Calculated properties

| compound | symmetry | theory | charge-current spin polarization P_j (majority spin positive) [%] | minimum plasma frequency over all directions [eV] | largest principal value of the plasma frequency tensor [eV] | resistivity–MFP product [10⁻¹⁶ Ω m²] | minimum ρλ over the transport axes [10⁻¹⁶ Ω m²] | ρ_0λ along the worst transport axis [10⁻¹⁶ Ω m²] |
|---|---|---|---|---|---|---|---|---|
| Ba2Cd3Bi4 | Cmce | DFT (r2SCAN) | 0.00 | 1.19 | 4.30 | 40.6 | 19.7 | 134.6 |